## zircon-type GdCrO₄(110) slab, d_slab = 5.1 Å
HSE06 results
remark: doubtful: it includes the strain energy of another functional's geometry
surface energy γ: 0.61 J/m2

## SrCa₂MgAu₄ (R3̄m)
AM05 results
density of states within about 0.4 eV of the Fermi energy: 0.518 states/eV per atom

## In3P2As (Pmn21), (100) surface, 6.3 Å film
LDA results
remark: doubtful: it includes the strain energy of another functional's geometry
surface energy γ: 0.80 J/m2

## HPbOI, P-on-O substitution (P(O)) in a sheet, P doping level: 16.7%
TASK results
remark: doubtful
work function: 4.94 eV

## monoclinic Ag₂CO₃, Te-on-Ag substitution (Te(Ag)), 1/12 substitution
PBEsol results
remark: doubtful
lattice parameter a: 3.225 Å
per-atom volume change ΔV/V0: 7.255 %

## HgB4O7 (Pmn21), Ga substituting for Hg, 1 in 4
TM results
calculated widest DOS gap near the Fermi level EF: 3.531 eV
calculated highest occupied to lowest unoccupied eigenvalue gap: 0.266 eV

## Hf₂TaAu(110) slab (P4/mmm), d_slab = 11.8 Å
WC results
remark: doubtful: it includes the strain energy of another functional's geometry
surface energy γ: 2.04 J/m2

## Ag3Cu4 (R3), Li substituting for Cu (site 1 of 2), 6.25% Li
HSE06 results
density of states within about 0.4 eV of the Fermi energy: 0.234 states/eV per atom

## TiTaRuAl₅ (P4/mmm), neutral vacancy on the Ru sublattice (V(Ru)), supercell size: 32 atoms, reference: pure elements
mBEEF results
remark: doubtful: it includes the strain energy of another functional's geometry
defect formation enthalpy ΔHf: 1.44 eV

## MgTiRh₄Zn₂ (P4/mmm), neutral vacancy on the Zn sublattice (V(Zn)) (site 2 of 2), supercell size: 32 atoms
GAM results
density of states within about 0.4 eV of the Fermi energy: 0.514 states/eV per atom

## Fe₁₁Si (Cmmm)
r2SCAN results
density of states within about 0.4 eV of the Fermi energy: 0.577 states/eV per atom
near-EF spin polarization: -41.37 %
maximum spin magnetic moment on a single atom: 2.789 μ_B

## Ba₂MgZn₃Si₄ (P4̄m2), Sr-on-Ba substitution (Sr(Ba)), 1/8 substitution
r2SCAN results
lattice parameter a: 4.432 Å
cell length c: 10.79 Å
mean dopant–neighbour distance over the 16 closest atoms: 3.401 Å
per-atom volume change ΔV/V0: -0.838 %

## Ga₄BP₅(112̄0) slab (R3m), d_slab = 3.7 Å
HSE06 results
VBM depth below vacuum: 6.02 eV

## Y₂HfN₃(112̄0) slab (P3̄m1), d_slab = 10.0 Å
HSE06 results
density of states within about 0.2 eV of the Fermi energy: 0.336 states/eV per atom

## Mg₃VO₄ (P2/c), neutral vacancy on the O sublattice (v(O)) (next to 4 Mg and 2 V), supercell size: 32 atoms
HSE06 results
calculated widest DOS gap near the Fermi level EF: 3.389 eV
calculated highest occupied to lowest unoccupied eigenvalue gap: 3.389 eV
net spin magnetisation per cell: 0.000 μ_B
maximum spin magnetic moment on a single atom: 2.586 μ_B

## Zr₅Ti₃Pd₂Au₂ (Imm2)
PBEsol results
ΔHf: -0.41 eV atom⁻¹

## Co₄AgAl₅(110) slab (P4/mmm), d_slab = 4.0 Å
HISS results
calculated energy gap: 0.00 eV

## PtBi₂ (Pnnm)
HISS+SOC results
remark: doubtful
density of states within about 0.2 eV of the Fermi energy: 0.322 states/eV per atom

## In4GeS3 (Pmmn), Sn substituting for Ge, 1 in 4
r2SCAN results
density of states within about 0.4 eV of the Fermi energy: 0.224 states/eV per atom

## LaTlI (P-3m1)
EV93 results
hole effective mass (harmonic mean over directions): 0.577 m0

## HfPd₂O₆ (P3̄1m)
SG4 results
atomic volume: 11.0 Å^3/atom

## purple gold (AuAl₂), Na-on-Al substitution (Na(Al)), Na doping level: 6.25%
PBEsol results
density of states within about 0.4 eV of the Fermi energy: 0.326 states/eV per atom

## Cu₂In₂S₃Te (C2)
AK13 results
calculated widest DOS gap near the Fermi level EF: 0.792 eV
calculated highest occupied to lowest unoccupied eigenvalue gap: 0.792 eV

## Nb₂CuAl₃ (P6₃/mmc)
PBEsol results
density of states within about 0.4 eV of the Fermi energy: 0.368 states/eV per atom
modulus of rigidity (Hill average): 113.8 GPa
aggregate Young's modulus Y (VRH): 276.1 GPa
elastic constant C11: 312.0 GPa
elastic constant C12: 70.02 GPa
elastic constant C13: 90.49 GPa